crystal	case	theory	remark	result
amorphous In-Ga-Zn-O (In:Ga:Zn = 4:2:3)	mean spectrum of 8 random O atoms, non-defective cell, melt-quench realization 5, spectrum broadened by 1 eV, photon energies calibrated using the experimental ZnO peak	r2SCAN with half a core hole	not checked against measurements; a learned potential made the glass	peak cross-section of the O K-edge absorption (1st of 2 peaks) 0.95 Mb; peak cross-section of the O K-edge absorption (2nd of 2 peaks) 0.93 Mb
reduced-density amorphous InGaZnO$_{4}$ (ρ = 4.75 g cm⁻³)	mean spectrum of 64 random O atoms, free of defects, 1 eV spectral broadening, measured ZnO peak used as the energy calibration standard	LAK with a full core hole on r2SCAN geometries	not checked against measurements; a learned potential made the glass	peak cross-section of the O K-edge absorption (the only peak) 0.89 Mb
Ga$_{2}$O$_{3}$ in the amorphous phase	mean spectrum of 8 random O atoms, non-defective cell, melt-quench realization 5, spectrum broadened by 1 eV, photon energies calibrated using the experimental ZnO peak	r2SCAN with a full core hole	not checked against measurements; a learned potential made the glass	peak cross-section of the O K-edge absorption (1st of 2 peaks) 1.00 Mb; peak cross-section of the O K-edge absorption (2nd of 2 peaks) 0.70 Mb
a-GaZnO (Ga:Zn = 2:1)	O atom (neighbours Ga at 1.83 Å (which has 4 O), Ga at 1.86 Å (4 O), Ga at 1.89 Å (4 O)), non-defective cell, melt-quench realization 2, spectrum broadened by 1 eV, photon energies calibrated using the experimental ZnO peak	r2SCAN with a full core hole	not checked against measurements; a learned potential made the glass	peak cross-section of the O K-edge absorption (the only peak) 1.45 Mb